1. PbBi2Se4, sheet, +1% uniaxial strain in its plane, at right angles to a shortest lattice vector: DFT-PBEsol electron effective mass 0.11 m0
2. PbHfO3 (P4mm, No. 99): MS2 electron effective mass 0.30 m0
3. Pb4S2SeTe (Pm, No. 6): DFT (LDA) electron effective mass 0.32 m0
4. WMo2S6, sheet: GFN1-xTB (tight binding) electron effective mass 0.48 m0
5. pyrochlore Y2Mn2O7: r²SCAN+rVV10 electron effective mass 1.02 m0
6. tetragonal BaTiO3 (P4mm, No. 99): DFT-r2SCAN (remark: doubtful) electron effective mass 0.71 m0; vs observed: electron mass 6.5 m_e (n-type)
7. alpha-Ge3N4: DFT-PBEsol electron effective mass 0.24 m0
8. Pb2Hg2SeSTe2 (Pmm2, No. 25): mBJ electron effective mass 0.29 m0